Simulation summary

[DFT (r2SCAN)] Y7NiS5 [Cmcm]: Y 4d PDOS per atom integrated over occupied states = 2.1, Ni 3d PDOS per atom integrated over occupied states = 8.8, barycentre of the filled part of the Ni 3d band referenced to the Fermi energy = -1.80 eV, S 3p PDOS per atom integrated over occupied states = 4.6, barycentre of the filled part of the S 3p band referenced to the Fermi energy = -5.40 eV
[r2SCAN+rVV10] oxygen [Fmmm]: O 2p PDOS per atom integrated over occupied states = 3.7, mean energy of the filled oxygen 2p states measured from the valence band edge = -4.75 eV
[DFT (r2SCAN)] Ca2BiNbO6 [Cmc2_1]: Bi 6s PDOS per atom integrated over occupied states = 1.7, mean energy of the filled bismuth 6s states measured from the valence band edge = -7.95 eV, Bi 6p PDOS per atom integrated over occupied states = 1.4, mean energy of the filled bismuth 6p states measured from the valence band edge = -3.15 eV, Nb 4d PDOS per atom integrated over occupied states = 2.7, mean energy of the filled niobium 4d states measured from the valence band edge = -3.74 eV
[DFT (r2SCAN)] Y2IrPtC [P4/mmm]: C 2p PDOS per atom integrated over occupied states = 3.3, barycentre of the filled part of the C 2p band referenced to the Fermi energy = -4.12 eV
[DFT (r2SCAN)] Li2Sb [P-62c]: Sb 5s PDOS per atom integrated over occupied states = 1.7, barycentre of the filled part of the Sb 5s band referenced to the Fermi energy = -8.97 eV, Sb 5p PDOS per atom integrated over occupied states = 4.3, barycentre of the filled part of the Sb 5p band referenced to the Fermi energy = -2.17 eV
[DFT (r2SCAN)] PbUO2(SeO3)2 [Pmc21]: Pb 6s PDOS per atom integrated over occupied states = 1.9, mean energy of the filled lead 6s states measured from the valence band edge = -4.90 eV, Pb 6p PDOS per atom integrated over occupied states = 0.8, mean energy of the filled lead 6p states measured from the valence band edge = -3.01 eV, U 6d PDOS per atom integrated over occupied states = 1.7, mean energy of the filled uranium 6d states measured from the valence band edge = -3.69 eV
[DFT (r2SCAN)] Ti4Fe5Al [P4/mmm]: Ti 3d PDOS per atom integrated over occupied states = 2.9, barycentre of the filled part of the Ti 3d band referenced to the Fermi energy = -2.05 eV, Fe 3d PDOS per atom integrated over occupied states = 7.0, barycentre of the filled part of the Fe 3d band referenced to the Fermi energy = -1.54 eV, Al 3p PDOS per atom integrated over occupied states = 2.4, barycentre of the filled part of the Al 3p band referenced to the Fermi energy = -3.37 eV
[r2SCAN+rVV10] AuAsO2 [C2]: O 2p PDOS per atom integrated over occupied states = 4.8, mean energy of the filled oxygen 2p states measured from the valence band edge = -4.49 eV
[DFT (r2SCAN)] La2Pd5Zn12 [R-3m]: Zn 3d PDOS per atom integrated over occupied states = 10, barycentre of the filled part of the Zn 3d band referenced to the Fermi energy = -7.46 eV
[DFT (r2SCAN)] VCrRuGa [F-43m]: Ga 4s PDOS per atom integrated over occupied states = 1.1, barycentre of the filled part of the Ga 4s band referenced to the Fermi energy = -7.79 eV, Ga 4p PDOS per atom integrated over occupied states = 2.5, barycentre of the filled part of the Ga 4p band referenced to the Fermi energy = -3.77 eV
[DFT (r2SCAN)] Ti4CuZnC2 [P-6m2]: C 2p PDOS per atom integrated over occupied states = 3.4, barycentre of the filled part of the C 2p band referenced to the Fermi energy = -3.45 eV
[r2SCAN+rVV10] RbK2AgBr4 [Cmcm]: Br 4p PDOS per atom integrated over occupied states = 5.7, mean energy of the filled bromine 4p states measured from the valence band edge = -1.28 eV
[DFT (r2SCAN)] γ-MgH2 [Pbcn]: H 1s PDOS per atom integrated over occupied states = 1.7, mean energy of the filled hydrogen 1s states measured from the valence band edge = -1.97 eV
[DFT (r2SCAN)] SmCuPb [P6_3/mmc]: Pb 6p PDOS per atom integrated over occupied states = 3.3, barycentre of the filled part of the Pb 6p band referenced to the Fermi energy = -2.38 eV
[DFT (r2SCAN)] ScPdPtIn [F-43m]: In 5s PDOS per atom integrated over occupied states = 1.2, barycentre of the filled part of the In 5s band referenced to the Fermi energy = -6.49 eV, In 5p PDOS per atom integrated over occupied states = 2.4, barycentre of the filled part of the In 5p band referenced to the Fermi energy = -3.41 eV
[DFT (r2SCAN)] KSb4O6I [P6/mmm]: K 3p PDOS per atom integrated over occupied states = 6.0, mean energy of the filled potassium 3p states measured from the valence band edge = -12.76 eV, Sb 5s PDOS per atom integrated over occupied states = 1.5, mean energy of the filled antimony 5s states measured from the valence band edge = -6.43 eV, Sb 5p PDOS per atom integrated over occupied states = 1.6, mean energy of the filled antimony 5p states measured from the valence band edge = -3.87 eV
[DFT (r2SCAN)] Sr2MgCu4Ga3 [P-4m2]: Cu 3d PDOS per atom integrated over occupied states = 9.8, barycentre of the filled part of the Cu 3d band referenced to the Fermi energy = -3.16 eV, Ga 4s PDOS per atom integrated over occupied states = 1.5, barycentre of the filled part of the Ga 4s band referenced to the Fermi energy = -6.20 eV, Ga 4p PDOS per atom integrated over occupied states = 2.9, barycentre of the filled part of the Ga 4p band referenced to the Fermi energy = -2.26 eV
[r2SCAN+U] Zn2Fe(PO4)2·4H2O [P21/c]: P 3p PDOS per atom integrated over occupied states = 1.0, mean energy of the filled phosphorus 3p states measured from the valence band edge = -6.64 eV, O 2p PDOS per atom integrated over occupied states = 5.1, mean energy of the filled oxygen 2p states measured from the valence band edge = -4.86 eV
[r2SCAN+rVV10] C13H15ClN4O3 [P1]: N 2p PDOS per atom integrated over occupied states = 3.6, mean energy of the filled nitrogen 2p states measured from the valence band edge = -4.22 eV, Cl 3p PDOS per atom integrated over occupied states = 5.0, mean energy of the filled chlorine 3p states measured from the valence band edge = -3.19 eV
[r2SCAN+rVV10] C5H4N4O [P2_1/c]: N 2p PDOS per atom integrated over occupied states = 3.2, mean energy of the filled nitrogen 2p states measured from the valence band edge = -4.37 eV
[DFT (r2SCAN)] Y2Si4CN6 [P2_1/c]: N 2p PDOS per atom integrated over occupied states = 4.4, mean energy of the filled nitrogen 2p states measured from the valence band edge = -2.69 eV
[DFT (r2SCAN)] SrCu2AlSe4 [I-42m]: Cu 3d PDOS per atom integrated over occupied states = 9.7, barycentre of the filled part of the Cu 3d band referenced to the Fermi energy = -2.17 eV, Al 3p PDOS per atom integrated over occupied states = 1.7, Se 4p PDOS per atom integrated over occupied states = 4.9, barycentre of the filled part of the Se 4p band referenced to the Fermi energy = -3.00 eV
[DFT (r2SCAN)] Ir3Te4Se2 [C2/m]: Se 4p PDOS per atom integrated over occupied states = 4.4, barycentre of the filled part of the Se 4p band referenced to the Fermi energy = -3.98 eV
[DFT (r2SCAN)] rubidium oxalate [Pbam]: Rb 4p PDOS per atom integrated over occupied states = 6.0, mean energy of the filled rubidium 4p states measured from the valence band edge = -9.19 eV, C 2p PDOS per atom integrated over occupied states = 1.9, mean energy of the filled carbon 2p states measured from the valence band edge = -6.08 eV, O 2p PDOS per atom integrated over occupied states = 4.8, mean energy of the filled oxygen 2p states measured from the valence band edge = -2.91 eV
[DFT (r2SCAN)] Ni4Cu3In [Pmma]: Ni 3d PDOS per atom integrated over occupied states = 9.0, barycentre of the filled part of the Ni 3d band referenced to the Fermi energy = -1.48 eV, Cu 3d PDOS per atom integrated over occupied states = 9.7, barycentre of the filled part of the Cu 3d band referenced to the Fermi energy = -2.89 eV, In 5s PDOS per atom integrated over occupied states = 1.3, barycentre of the filled part of the In 5s band referenced to the Fermi energy = -6.77 eV
[DFT (r2SCAN)] BaSbO2Cl [Cmcm]: Ba 5p PDOS per atom integrated over occupied states = 5.9, mean energy of the filled barium 5p states measured from the valence band edge = -11.48 eV, Sb 5s PDOS per atom integrated over occupied states = 1.5, mean energy of the filled antimony 5s states measured from the valence band edge = -6.48 eV, Sb 5p PDOS per atom integrated over occupied states = 1.6, mean energy of the filled antimony 5p states measured from the valence band edge = -3.47 eV
[DFT (r2SCAN)] Pd4Pt15Ag [P4/mmm]: Pd 4d PDOS per atom integrated over occupied states = 9.2, barycentre of the filled part of the Pd 4d band referenced to the Fermi energy = -2.82 eV, Pt 5d PDOS per atom integrated over occupied states = 8.9, barycentre of the filled part of the Pt 5d band referenced to the Fermi energy = -3.23 eV, Ag 4d PDOS per atom integrated over occupied states = 9.8, barycentre of the filled part of the Ag 4d band referenced to the Fermi energy = -4.39 eV
[DFT (r2SCAN)] cubic perovskite lead metagermanate: Pb 6s PDOS per atom integrated over occupied states = 1.9, mean energy of the filled lead 6s states measured from the valence band edge = -5.01 eV, Pb 6p PDOS per atom integrated over occupied states = 0.8, mean energy of the filled lead 6p states measured from the valence band edge = -3.47 eV, Ge 4s PDOS per atom integrated over occupied states = 0.6, mean energy of the filled germanium 4s states measured from the valence band edge = -8.61 eV
[DFT (r2SCAN)] Pt2RhIn [I4/mmm]: Pt 5d PDOS per atom integrated over occupied states = 9.0, barycentre of the filled part of the Pt 5d band referenced to the Fermi energy = -3.44 eV, Rh 4d PDOS per atom integrated over occupied states = 8.3, barycentre of the filled part of the Rh 4d band referenced to the Fermi energy = -2.42 eV, In 5s PDOS per atom integrated over occupied states = 1.1, barycentre of the filled part of the In 5s band referenced to the Fermi energy = -6.98 eV
[r2SCAN+rVV10] TlBiTe2 [R-3m]: Te 5s PDOS per atom integrated over occupied states = 1.8, mean energy of the filled tellurium 5s states measured from the valence band edge = -10.85 eV, Te 5p PDOS per atom integrated over occupied states = 4.4, mean energy of the filled tellurium 5p states measured from the valence band edge = -2.29 eV
[DFT (r2SCAN)] Ca2Rh3IrSb4 [P-4m2]: Sb 5p PDOS per atom integrated over occupied states = 3.5, barycentre of the filled part of the Sb 5p band referenced to the Fermi energy = -4.09 eV
[r2SCAN+U] CuMoF6 [P-1]: Cu 3d PDOS per atom integrated over occupied states = 9.1, mean energy of the filled copper 3d states measured from the valence band edge = -2.15 eV, Mo 4d PDOS per atom integrated over occupied states = 3.4, mean energy of the filled molybdenum 4d states measured from the valence band edge = -4.07 eV, F 2p PDOS per atom integrated over occupied states = 5.6, mean energy of the filled fluorine 2p states measured from the valence band edge = -4.66 eV